RPBE//rev-vdW-DF2 gives CO on Al/Ir-terminated IrAl(110) with 6.8 preadsorbed Al(CH3) per nm² (lateral cell area: 1.02 nm²) (remark: the same calculation in rev-vdW-DF2 missed its lab check on clean surfaces) an E_ads (negative if bound) of 0.05 eV and a shift in adsorption energy vs. the clean surface (positive if weaker) of 1.90 eV.
r²SCAN+rVV10 predicts that PH3 on fluorinated α-Al2O3(1-102) with 8.2 nm⁻² terminal F and 8.2 nm⁻² bridging F (non-dissociative adsorption, θ = 0.82 nm⁻²) (remark: not checked against measurements; the surface is metastable, as it has a lower form; a bond of the surface opens) has an adsorption energy E_ads (negative = exothermic) of -0.63 eV.
rev-vdW-DF2 predicts that HCHO adsorbed on Ir(111) precovered with 2.9 CH2CHCH2 per nm² (1.03 nm² cell) (remark: this method missed its lab check on clean surfaces) has an E_ads (negative if bound) of -1.05 eV.
r²SCAN+rVV10//rev-vdW-DF2 predicts that Al(C2H5)3 adsorbed on Al-terminated Al3Ti(110) precovered with 17.9 Ti per nm² (1.4 nm² cell) (remark: the same calculation in rev-vdW-DF2 missed its lab check on clean surfaces; may include the slab's own magnetism; the program warned about an electronic state; an adsorbed state may be short-lived; it may split as it lands) has an E_ads (negative if bound) of -4.08 eV.